According to HSE06 hybrid DFT, Al2Pt3Ni3 (Fmmm) (remark: doubtful: the cell isn't fully relaxed) has a calculated electronic band gap of 0.00 eV.

At the optPBE-vdW level, the (001) surface of TiTa2W4 (C2/m) (21.3 Å film) shows a calculated electronic band gap of 0.00 eV.

At the HSE06 hybrid DFT level, the (010) surface of NiLa2Sb (Pnma) (6.7 Å film) shows a calculated electronic band gap of 0.00 eV.

According to PBEsol+D3, GaAuTe2 (Ibam) has a calculated electronic band gap of 0.00 eV.

At the HSE06 hybrid DFT level, the (100) surface of Sc6GeTe5 (C2/m) (10.0 Å film) shows a calculated electronic band gap of 0.00 eV.

At the HSE06 hybrid DFT level, ordered Zr3Se1.5S0.5 (Amm2) shows a calculated electronic band gap of 0.00 eV.

According to HSE06 hybrid DFT, CaRbCl3 (P4/mbm) has a calculated electronic band gap of 6.55 eV.

At the GGA-PBEsol level, the (110) surface of ordered Hf0.5Ti0.5Te2 (Imma) (5.5 Å film) (remark: doubtful: the gap is so narrow that the bands may be crossed or inverted) shows a calculated electronic band gap of 0.09 eV.

At the HSE06 hybrid DFT level, Al2Ga3PAs4 (Cm) shows a calculated electronic band gap of 2.04 eV.

At the HSE06 hybrid DFT level, a (0001) film of Cu2Sn3 (about 13 Å thick, with Sb for the outermost Sn) shows a calculated electronic band gap of 0.00 eV.

At the r²SCAN+SOC level, the (100) surface of Au3BaSi (I4mm) (4.7 Å film) shows a calculated electronic band gap of 0.00 eV.

At the sX-LDA level, ordered Ga0.5In0.5As (Pmc2_1) shows a calculated electronic band gap of 0.40 eV. Measurements on Ga0.5In0.5As (alloy) find a band gap of 0.8 eV (polycrystal, 100 K, direct, n = 5e16 to 2.5e18 cm-3, photoconductivity).

At the vdW-DF-C09 level, post-perovskite RhCaO3 shows a calculated electronic band gap of 0.00 eV.

At the HSE06 hybrid DFT level, Pd5Rh (Cmmm) shows a calculated electronic band gap of 0.00 eV.

According to HSE06 hybrid DFT, Fe2MnB (I-4) has a calculated electronic band gap of 0.00 eV.

According to HSE12, the (101) surface of La2CaO2 (I4/mmm) (12.0 Å film) has a calculated electronic band gap of 0.00 eV.

According to r²SCAN+D3(BJ), a two-dimensional structure of SnSb3Te6 (Cm) (1 layer) has a calculated electronic band gap of 0.00 eV.

At the HSE06 hybrid DFT level, AuBaO2 (C2/m) shows a calculated electronic band gap of 0.00 eV.

According to WC, the (0001) surface of Pd (R-3m) (13.6 Å film) has a calculated electronic band gap of 0.00 eV. Experiment gives bulk Pd (Fm-3m) a band gap of 0 eV (a metal, no gap).

According to DFT-LDA, the (001) surface of CaO2 (Immm) (11.4 Å film) has a calculated electronic band gap of 1.68 eV.

According to GGA-PBEsol, the (11-20) surface of ZnCd2S2Te (P3m1) (10.4 Å film) has a calculated electronic band gap of 1.05 eV.

At the AM05 level, LaLi3As2 (P-3m1) shows a calculated electronic band gap of 0.40 eV.

At the HSEsol level, Sc2C (P-3m1) shows a calculated electronic band gap of 0.00 eV.

According to HSE06 hybrid DFT, the (110) surface of chalcopyrite In0.5Ga0.5Sb (11.2 Å film) has a calculated electronic band gap of 1.06 eV. As measured, bulk In0.5Ga0.5Sb (alloy, F-43m) has a band gap of 0.34 eV.

According to HISS, the (11-20) surface of CsLaSTe (R3m) (6.7 Å film) has a calculated electronic band gap of 2.45 eV.

According to rVV10, Mo3Ta2S5Se5 (Cm) has a calculated electronic band gap of 0.00 eV.

According to MS2, wolframite-type TaInO4 has a calculated electronic band gap of 3.93 eV.

According to HSE06 hybrid DFT, the (110) surface of CdCaBaPAs (Cmc2_1) (12.7 Å film) has a calculated electronic band gap of 1.41 eV.

At the r2SCAN meta-GGA level, a (010)-oriented film of Pd4InSb3 (about 11 Å thick (on the ordered crystal's own axes), with Bi for the outermost Sb) shows a calculated electronic band gap of 0.00 eV.

At the r2SCAN meta-GGA level, the (110) surface of AgAuZr4 (P4/mmm) (9.2 Å film) shows a calculated electronic band gap of 0.00 eV.

At the HSE12s level, the (101) surface of Nb4SiBi2 (I4/mcm) (11.1 Å film) shows a calculated electronic band gap of 0.00 eV.

At the GGA-PBEsol level, Al4V2Y (I4/mmm) shows a calculated electronic band gap of 0.00 eV.